First-principles data

Formula & Theory & Result \\
\hline
substitutional Co on the Zr site in freestanding 1T-ZrS$_{2}$ monolayer & r2SCAN+rVV10 & stable charge state at midgap Fermi level -1 e \\
an adatom of Zn on free-standing monolayer 2H-MoS2 & r2SCAN+rVV10 & stable charge state at midgap Fermi level 0.00 e \\
adjacent Nb-on-W and C-on-Se substitution pair in suspended monolayer 2H-WSe$_{2}$ & HSE06 & stable charge state at midgap Fermi level -1 e; q$_{max}$ (stable charge states) 0.00 e; lowest thermodynamically stable charge state -1 e \\
Mn interstitial within a freestanding 2H-MoTe$_{2}$ monolayer & HSE06 & stable charge state at midgap Fermi level 0.00 e; q$_{max}$ (stable charge states) 1 e; lowest thermodynamically stable charge state -1 e \\